Simulation summary

With optB88-vdW, we obtain for Hg1 Mg1 Se2 (space group C2/c, No. 15) a calculated smallest direct gap of 1.396 eV.